[PBEsol] TiWV2O8 [P2], superlattice with a 1 + 1 repeat: magnetic moment per atom = 0.33 Bohr magnetons per atom
[PBE] VSnSe4 [P-3m1]: magnetic moment per atom = 0.19 Bohr magnetons per atom
[HSEsol] BaSrMnWO6 [F-43m], 1 + 1 superlattice: magnetic moment per atom = 0.50 Bohr magnetons per atom
[PBEsol] Ba2CoAgAs2 [Pmm2]: magnetic moment per atom = 0.20 Bohr magnetons per atom
[PW91] FeCoPd [P3m1]: magnetic moment per atom = 1.55 Bohr magnetons per atom
[LDA] Mn2Cd2AsPI2 [P3m1], superlattice with a 2 + 2 repeat (remark: doubtful: differences from other cells or methods may come from unequal k-meshes, smearings or other settings): magnetic moment per atom = 0.99 Bohr magnetons per atom
[LDA] VS2, sheet, two layers, turned 180°, S over S: magnetic moment per atom = 0.00 Bohr magnetons per atom
[RPBE] NiPtFe2 [P4/mmm], superlattice with a 3 + 3 repeat: magnetic moment per atom = 1.66 Bohr magnetons per atom
[RPBE] GdYO3 [P3m1]: magnetic moment per atom = 1.40 Bohr magnetons per atom
[PBE+U] Bi2FeRuO6 [R3], superlattice with a 1 + 1 repeat: magnetic moment per atom = 0.59 Bohr magnetons per atom
[SCAN] TiClF [P6_3/mmc] (remark: doubtful): magnetic moment per atom = 0.41 Bohr magnetons per atom
[r2SCAN] Co4NiPtCu2 [P2/m], 1 + 1 superlattice: magnetic moment per atom = 1.05 Bohr magnetons per atom
[RPBE] full-Heusler Co2MnSb: magnetic moment per atom = 1.48 Bohr magnetons per atom
[LDA] TiCo2Al [P4/mmm]: magnetic moment per atom = 0.00 Bohr magnetons per atom; vs experiment: TiCo2Al (L2_1 Heusler, Fm-3m): saturation moment per atom 0.185 μB
[r2SCAN+rVV10] MnFe6Co [Amm2]: magnetic moment per atom = 2.29 Bohr magnetons per atom
[LDA (VWN)] Eu2SeTe [P4/mmm]: magnetic moment per atom = 3.48 Bohr magnetons per atom